Simulation summary

Experimentally, NaO2 (cubic, Fm-3m) has a density of 2.2 g/cm³ (298 K). r²SCAN gives monoclinic NaO₂ (sodium superoxide) (P2₁/c) a density of 2.30 g/cc, a decomposition energy (negative if stable) of -41 meV atom⁻¹ and an E_coh per atom of 3.10 eV per atom.
r²SCAN predicts that KAlTiO4 (P63) has a density of 2.58 g/cc, a decomposition energy (negative if stable) of 16 meV atom⁻¹ and an E_coh per atom of 5.98 eV per atom.
r²SCAN predicts that Dion–Jacobson layered perovskite CsLaNb₂O₇ has a density of 5.47 g/cc, a decomposition energy (negative if stable) of 11 meV atom⁻¹ and an E_coh per atom of 6.48 eV per atom.
r2SCAN+U predicts that CoMn2F6 (P42/mnm) has a density of 4.11 g/cc and a decomposition energy (negative if stable) of 1 meV atom⁻¹.
r2SCAN+rVV10 gives Na2CaS2 (Pbcn) a density of 2.00 g/cc, a decomposition energy (negative if stable) of 153 meV atom⁻¹ and an E_coh per atom of 3.73 eV per atom.
r²SCAN gives monoclinic Na₃In(PO₄)₂ (C2/m) a density of 3.74 g/cc, a decomposition energy (negative if stable) of -14 meV atom⁻¹ and an E_coh per atom of 4.89 eV per atom.
vdW-DF-cx gives ZrAs2SeS4 (C2) (no spin) a density of 4.04 g/cc.
r²SCAN predicts that orthorhombic barium lutetium nickel oxide BaLu₂NiO₅ (Immm) has a density of 8.81 g/cc, a decomposition energy (negative if stable) of 28 meV atom⁻¹ and an E_coh per atom of 6.32 eV per atom.
r2SCAN+rVV10 gives YScSe3 (Cmcm) a density of 5.26 g/cc, a decomposition energy (negative if stable) of 2 meV atom⁻¹ and an E_coh per atom of 5.41 eV per atom.
r2SCAN+D4 predicts that P3O2Cl2F9 (P1) has a density of 2.30 g/cc and a decomposition energy (negative if stable) of 11 meV atom⁻¹.
r2SCAN+U+rVV10 gives VTcBr6 (P31m) a density of 4.65 g/cc and a decomposition energy (negative if stable) of -30 meV atom⁻¹.
GGA-PBE predicts that Cs2MgGeSe4 (C2) has a density of 3.75 g/cc, a decomposition energy (negative if stable) of -10 meV atom⁻¹ and an E_coh per atom of 3.16 eV per atom.